{"formula": "Rb2Ca2H4ClF", "sg": "I4/mmm", "xc": "rVV10", "θD from elastic constants [K]": 343.5}
{"formula": "Sc4CS2", "sg": "Cmmm", "xc": "DFT (PBEsol)", "θD from elastic constants [K]": 546.3}
{"formula": "AgCuAl2Se4", "sg": "I-42m", "xc": "DFT (r2SCAN)", "θD from elastic constants [K]": 257.8}
{"formula": "Pd2NiSn", "sg": "P4/mmm", "xc": "DFT (PBEsol)", "θD from elastic constants [K]": 350.3}
{"formula": "TaW2ReP4", "sg": "C2", "xc": "DFT (PBEsol)", "θD from elastic constants [K]": 455.4}
{"formula": "Ga3AlP3N", "sg": "Amm2", "xc": "DFT (PBEsol)", "θD from elastic constants [K]": 474.6}
{"formula": "ordered Sn0.25Si0.75", "sg": "P-6m2", "xc": "DFT (r2SCAN)", "θD from elastic constants [K]": 416.5}
{"formula": "Cu2CaSnSe3S", "sg": "Cm", "xc": "DFT (PBEsol)", "θD from elastic constants [K]": 168.0}
{"formula": "ZrAuCu", "sg": "P-6m2", "xc": "DFT (PBEsol)", "θD from elastic constants [K]": 281.5}
{"formula": "NbVIr2", "sg": "P4/mmm", "xc": "DFT (PBEsol)", "θD from elastic constants [K]": 398.6}
{"formula": "ZrCoSi2", "sg": "R-3m", "xc": "hybrid DFT (HSE06)", "θD from elastic constants [K]": 559.6}
{"formula": "LuScGa4S8", "sg": "C2/m", "xc": "DFT (PBEsol)", "θD from elastic constants [K]": 287.0}
{"formula": "Hf2VSi2Ge", "sg": "Cmmm", "xc": "DFT (PBEsol)", "θD from elastic constants [K]": 278.3}
{"formula": "Hf2MoAu", "sg": "Fm-3m", "xc": "DFT (PBEsol)", "θD from elastic constants [K]": 254.0}
{"formula": "Fr2AgScBr2Cl4", "sg": "I4/mmm", "xc": "DFT (PBEsol)", "θD from elastic constants [K]": 157.0}
{"formula": "Mg2Y", "sg": "P6/mmm", "xc": "hybrid DFT (HSE06)", "θD from elastic constants [K]": 337.4}
{"formula": "CuSc3As2Te2", "sg": "P-4m2", "xc": "DFT (PBEsol)", "θD from elastic constants [K]": 134.5}
{"formula": "InGaAlAs3", "sg": "Cm", "xc": "PET-OMAD-S+D3(BJ) (machine-learned potential)", "θD from elastic constants [K]": 284.4}
{"formula": "Ag2ZnSiS3Se", "sg": "Cm", "xc": "DFT (PBEsol)", "θD from elastic constants [K]": 256.4}
{"formula": "BeMgSn2As4", "sg": "I-4", "xc": "DFT (PBEsol)", "θD from elastic constants [K]": 281.7}
{"formula": "CGeSi8", "sg": "R3m", "xc": "DFT (PBEsol)", "θD from elastic constants [K]": 563.0}
{"formula": "In3SiCN3", "sg": "Pm", "xc": "PET-OMat-S (machine-learned potential)", "θD from elastic constants [K]": 462.1}
{"formula": "PbSr3S4", "sg": "P4/mmm", "xc": "DFT (PBEsol)", "θD from elastic constants [K]": 292.4}
{"formula": "HfZrIn", "sg": "I4mm", "xc": "DFT (PBEsol)", "θD from elastic constants [K]": 250.4}
{"formula": "VPdGeSi", "sg": "Pmn2_1", "xc": "DFT (PBEsol)", "θD from elastic constants [K]": 386.8}
{"formula": "α-quartz SiO2", "sg": "P3221", "xc": "PET-OMAD-S (machine-learned potential)", "θD from elastic constants [K]": 551.1, "expt.": "Debye temperature 570 K (quartz, 298 K, from elastic constants, from room-temperature elastic constants)"}
{"formula": "Ga4PAsSb2", "sg": "Pmm2", "xc": "SevenNet-0+D3(BJ) (machine-learned potential)", "θD from elastic constants [K]": 214.8}
{"formula": "CaMgPtGaO6", "sg": "R3", "xc": "MACE-MPA-0 (machine-learned potential)", "θD from elastic constants [K]": 416.1}
{"formula": "BaMg2Pt", "sg": "R3m", "xc": "DFT (PBEsol)", "θD from elastic constants [K]": 158.9}
{"formula": "PdPt7Si4", "sg": "I-42m", "xc": "MACE-MPA-0 (machine-learned potential)", "θD from elastic constants [K]": 250.8}
{"formula": "In5P4As", "sg": "Imm2", "xc": "GFN1-xTB (tight binding)", "θD from elastic constants [K]": 246.2}
{"formula": "Ti4NbMo3N4", "sg": "I4mm", "xc": "SevenNet-l3i5 (machine-learned potential)", "θD from elastic constants [K]": 561.5}